We ran PBE0-D3(BJ) on gaseous SiI3N(C(CH3)(NCH(CH3)2))(CH(CH3)2) and found that its r<sub>min</sub>(C–H) is 1.080 Å, its maximum carbon–hydrogen bond distance is 1.09 Å, its shortest carbon-carbon distance is 1.480 Å, its longest bonded C-C distance is 1.52 Å, its r<sub>min</sub>(C–N) is 1.300 Å and its maximum carbon–nitrogen bond distance is 1.45 Å.

When gaseous cyclo[C(CH3)CH2CH2CH2CH] is calculated with PBE0-D3(BJ), the r<sub>min</sub>(C–H) is 1.080 Å, the maximum carbon–hydrogen bond distance is 1.10 Å, the shortest carbon-carbon distance is 1.330 Å and the longest bonded C-C distance is 1.54 Å.

We ran ωB97X-D3(BJ) on gaseous OiPr⁺ (singlet, rearranged, cation of: isopropoxyl radical) and found that its shortest d(C–H) is 1.089 Å, its shortest C-C distance is 1.473 Å and its shortest d(C–O) is 1.273 Å.

When gaseous tBuSH⁻ (doublet, in loosely held pieces, anion of: tert-butanethiol) is calculated with ωB97X-D3(BJ) (remark: the ion is at best metastable), the shortest d(C–H) is 1.104 Å, the shortest C-C distance is 1.499 Å, the shortest d(C–S) is 3.676 Å and the shortest d(S–H) is 1.345 Å.

When gaseous CH3C(O)CHO is calculated with PBE0-D3(BJ), the r<sub>min</sub>(C–H) is 1.090 Å, the maximum carbon–hydrogen bond distance is 1.11 Å, the shortest carbon-carbon distance is 1.490 Å, the longest bonded C-C distance is 1.53 Å, the r<sub>min</sub>(C–O) is 1.200 Å and the maximum carbon–oxygen bond distance is 1.21 Å.

When gaseous SiCl3N(C(CH3)(NCH(CH3)2))(CH(CH3)2) is calculated with PBE0-D3(BJ), the r<sub>min</sub>(C–H) is 1.090 Å, the maximum carbon–hydrogen bond distance is 1.10 Å, the shortest carbon-carbon distance is 1.480 Å, the longest bonded C-C distance is 1.52 Å, the r<sub>min</sub>(C–N) is 1.300 Å and the maximum carbon–nitrogen bond distance is 1.45 Å.

When gaseous CH3CH(CH3)CH3 is calculated with PBE0-D3(BJ), the r<sub>min</sub>(C–H) is 1.090 Å, the maximum carbon–hydrogen bond distance is 1.10 Å and the C-C distance is 1.52 Å.

When gaseous c-C2H4O⁻ (doublet, rearranged, anion of: ethylene oxide) is calculated with ωB97X-D3(BJ) (remark: the ion is at best metastable), the shortest d(C–H) is 1.091 Å, the carbon–carbon distance is 1.511 Å and the shortest d(C–O) is 1.361 Å.

We ran PBE0-D3(BJ) on gaseous SiCl3OCH(CH2N(CH3)2)(CH3) and found that its r<sub>min</sub>(C–H) is 1.090 Å, its maximum carbon–hydrogen bond distance is 1.10 Å, its C-C distance is 1.51 Å, its C–O distance is 1.42 Å, its C–N distance is 1.45 Å and its Si–O distance is 1.60 Å.

When gaseous CH3CH(CH3)NHCCH is calculated with PBE0-D3(BJ), the r<sub>min</sub>(C–H) is 1.060 Å, the maximum carbon–hydrogen bond distance is 1.10 Å, the shortest carbon-carbon distance is 1.200 Å, the longest bonded C-C distance is 1.51 Å, the r<sub>min</sub>(C–N) is 1.340 Å and the maximum carbon–nitrogen bond distance is 1.47 Å.

When gaseous CH3CHCHCCH is calculated with PBE0-D3(BJ), the r<sub>min</sub>(C–H) is 1.060 Å, the maximum carbon–hydrogen bond distance is 1.09 Å, the shortest carbon-carbon distance is 1.200 Å and the longest bonded C-C distance is 1.48 Å.

We ran ωB97X-D3(BJ) on gaseous C2H5Cl⁻ (doublet, in loosely held pieces, anion of: chloroethane) and found that its shortest d(C–H) is 1.085 Å and its carbon–carbon distance is 1.484 Å.

We ran ωB97X-D3(BJ) on gaseous CH3Br⁺ (doublet, cation of: bromomethane) and found that its shortest distance from the central carbon atom to a ligand hydrogen atom is 1.088 Å, its max. central atom-ligand distance d(C-H) is 1.101 Å, its d(C–Br) is 1.919 Å, its minimum Br-C-H angle is 103 °, its maximum Br-C-H angle is 108 ° and its min ∠H-C-H is 111 °.

We ran ωB97X-D3(BJ) on gaseous AcOEt⁻ (doublet, in loosely held pieces, anion of: ethyl acetate) (remark: the ion is at best metastable) and found that its shortest d(C–H) is 1.097 Å, its shortest C-C distance is 1.491 Å and its shortest d(C–O) is 1.257 Å.

When gaseous nacnac⁺ (singlet, rearranged, cation of: the neutral radical of the N,N'-dimethyl-2,4-pentanediiminato ligand) is calculated with ωB97X-D3(BJ), the shortest d(C–H) is 1.088 Å, the shortest d(C–N) is 1.347 Å and the shortest C-C distance is 1.395 Å.